Simulation summary

Al2ZnB28 (P1) by DFT-r2SCAN → DOS effective mass md* of the conduction band 1.6 m0, effective conduction band density of states (300 K) 5.1e+19 per cm³, energy separation to the next conduction band 0.45 eV, hole effective mass 1.1 m0, mdh* 2.2 m0, hole effective density of states (Nv) at 300 K 8.2e+19 per cm³
TiRb2I2Cl4 (I4/mmm) by r2SCAN+rVV10 → DOS effective mass md* of the conduction band 7.4 m0, effective conduction band density of states (300 K) 5e+20 per cm³, energy separation to the next conduction band 0.00 eV, hole effective mass 1.5 m0, mdh* 2.9 m0, hole effective density of states (Nv) at 300 K 1.2e+20 per cm³
CaGeF6 (R-3) by DFT-r2SCAN → DOS effective mass md* of the conduction band 0.68 m0, effective conduction band density of states (300 K) 1.4e+19 per cm³, energy separation to the next conduction band 2.94 eV, hole effective mass 39 m0, mdh* 44 m0, hole effective density of states (Nv) at 300 K 7.4e+21 per cm³
CaSr2BaSb2O (I4mm) by r2SCAN+rVV10 → DOS effective mass md* of the conduction band 0.32 m0, effective conduction band density of states (300 K) 4.5e+18 per cm³, energy separation to the next conduction band 0.55 eV, hole effective mass 0.40 m0, mdh* 1.4 m0, hole effective density of states (Nv) at 300 K 4.3e+19 per cm³
DyTb5N6 (C2/m) by DFT-r2SCAN → DOS effective mass md* of the conduction band 0.52 m0, effective conduction band density of states (300 K) 9.5e+18 per cm³, energy separation to the next conduction band 1.43 eV, hole effective mass 0.49 m0, mdh* 1.2 m0, hole effective density of states (Nv) at 300 K 3.2e+19 per cm³
LaRb2CsBr6 (P21/c) by r2SCAN+rVV10 → DOS effective mass md* of the conduction band 34 m0, effective conduction band density of states (300 K) 5.1e+21 per cm³, energy separation to the next conduction band 0.00 eV, hole effective mass 10 m0, mdh* 13 m0, hole effective density of states (Nv) at 300 K 1.2e+21 per cm³
NpFr2S4 (I4/mmm) by r2SCAN+rVV10 → DOS effective mass md* of the conduction band 9.5 m0, effective conduction band density of states (300 K) 7.3e+20 per cm³, splitting between the lowest CB and the next like-spin CB 0.00 eV, hole effective mass 1.5 m0, mdh* 3.6 m0, hole effective density of states (Nv) at 300 K 1.7e+20 per cm³
Ac2(CN2)NCl (Cmmm) by DFT-r2SCAN → DOS effective mass md* of the conduction band 1.2 m0, effective conduction band density of states (300 K) 3.3e+19 per cm³, energy separation to the next conduction band 0.68 eV, hole effective mass 1.6 m0, mdh* 1.9 m0, hole effective density of states (Nv) at 300 K 6.7e+19 per cm³
Cu3O3F (P-1) by DFT-r2SCAN → DOS effective mass md* of the conduction band 2.9 m0, effective conduction band density of states (300 K) 1.2e+20 per cm³, splitting between the lowest CB and the next like-spin CB 0.03 eV, hole effective mass 2.4 m0, mdh* 4.0 m0, hole effective density of states (Nv) at 300 K 2e+20 per cm³
Sm4O4Se3 (Amm2) by DFT-r2SCAN → DOS effective mass md* of the conduction band 0.74 m0, effective conduction band density of states (300 K) 1.6e+19 per cm³, energy separation to the next conduction band 1.35 eV, hole effective mass 0.68 m0, mdh* 1.1 m0, hole effective density of states (Nv) at 300 K 2.9e+19 per cm³
RuAgF5 (C2/c) by DFT-r2SCAN → DOS effective mass md* of the conduction band 23 m0, effective conduction band density of states (300 K) 2.8e+21 per cm³, splitting between the lowest CB and the next like-spin CB 0.00 eV, hole effective mass 7.1 m0, mdh* 11 m0, hole effective density of states (Nv) at 300 K 9.4e+20 per cm³
CaCuScSe3 (Cmcm) by DFT-r2SCAN → DOS effective mass md* of the conduction band 1.0 m0, effective conduction band density of states (300 K) 2.5e+19 per cm³, energy separation to the next conduction band 0.11 eV, hole effective mass 0.77 m0, mdh* 1.2 m0, hole effective density of states (Nv) at 300 K 3.1e+19 per cm³
K5TlF6 (C2/m) by DFT-r2SCAN → DOS effective mass md* of the conduction band 1.1 m0, effective conduction band density of states (300 K) 2.7e+19 per cm³, energy separation to the next conduction band 0.57 eV, hole effective mass 9.5 m0, mdh* 13 m0, hole effective density of states (Nv) at 300 K 1.2e+21 per cm³
K3Ce2AcSe6 (C2/m) by r2SCAN+rVV10 → DOS effective mass md* of the conduction band 23 m0, effective conduction band density of states (300 K) 2.8e+21 per cm³, splitting between the lowest CB and the next like-spin CB 0.00 eV, mdh* 31 m0, hole effective density of states (Nv) at 300 K 4.4e+21 per cm³, energy separation to the next valence band of the same spin 1.55 eV
C14H10N2 (P21/c) by r2SCAN+rVV10 → DOS effective mass md* of the conduction band 8.7 m0, effective conduction band density of states (300 K) 6.4e+20 per cm³, energy separation to the next conduction band 0.00 eV, hole effective mass 6.2 m0, mdh* 10 m0, hole effective density of states (Nv) at 300 K 8.4e+20 per cm³
GdYO4H2 (Pm) by DFT-r2SCAN → DOS effective mass md* of the conduction band 0.62 m0, effective conduction band density of states (300 K) 1.2e+19 per cm³, splitting between the lowest CB and the next like-spin CB 0.38 eV, hole effective mass 1.9 m0, mdh* 2.6 m0, hole effective density of states (Nv) at 300 K 1e+20 per cm³
WUK2O6 (I4/mmm) by r2SCAN+U → DOS effective mass md* of the conduction band 6.5 m0, effective conduction band density of states (300 K) 4.2e+20 per cm³, splitting between the lowest CB and the next like-spin CB 0.00 eV, hole effective mass 4.9 m0, mdh* 12 m0, hole effective density of states (Nv) at 300 K 1.1e+21 per cm³
LiNaBrCl (P63mc) by r2SCAN+rVV10 → DOS effective mass md* of the conduction band 0.41 m0, effective conduction band density of states (300 K) 6.6e+18 per cm³, energy separation to the next conduction band 0.62 eV, hole effective mass 3.6 m0, mdh* 5.7 m0, hole effective density of states (Nv) at 300 K 3.4e+20 per cm³
Sm10S19 (P42/n) by DFT-r2SCAN → DOS effective mass md* of the conduction band 0.41 m0, effective conduction band density of states (300 K) 6.6e+18 per cm³, energy separation to the next conduction band 0.26 eV, hole effective mass 1.9 m0, mdh* 4.3 m0, hole effective density of states (Nv) at 300 K 2.2e+20 per cm³
TlRbSbF5 (Cmcm) by DFT-r2SCAN → DOS effective mass md* of the conduction band 0.97 m0, effective conduction band density of states (300 K) 2.4e+19 per cm³, energy separation to the next conduction band 0.06 eV, hole effective mass 4.3 m0, mdh* 3.8 m0, hole effective density of states (Nv) at 300 K 1.8e+20 per cm³
CsSc3Se2O6F6 (P-3m1) by DFT-r2SCAN → DOS effective mass md* of the conduction band 4.0 m0, effective conduction band density of states (300 K) 2e+20 per cm³, energy separation to the next conduction band 0.17 eV, hole effective mass 7.6 m0, mdh* 17 m0, hole effective density of states (Nv) at 300 K 1.7e+21 per cm³
Pr4N2Se3 (C2/c) by DFT-r2SCAN → DOS effective mass md* of the conduction band 1.6 m0, effective conduction band density of states (300 K) 5.2e+19 per cm³, energy separation to the next conduction band 0.62 eV, hole effective mass 1.2 m0, mdh* 2.7 m0, hole effective density of states (Nv) at 300 K 1.1e+20 per cm³
Cs5GaBr6 (C2/m) by r2SCAN+rVV10 → DOS effective mass md* of the conduction band 2.5 m0, effective conduction band density of states (300 K) 9.9e+19 per cm³, energy separation to the next conduction band 0.16 eV, hole effective mass 8.5 m0, mdh* 10 m0, hole effective density of states (Nv) at 300 K 8e+20 per cm³
C16H16N2 (Cc) by r2SCAN+rVV10 → DOS effective mass md* of the conduction band 2.3 m0, effective conduction band density of states (300 K) 8.5e+19 per cm³, energy separation to the next conduction band 0.04 eV, hole effective mass 7.4 m0, mdh* 11 m0, hole effective density of states (Nv) at 300 K 9.6e+20 per cm³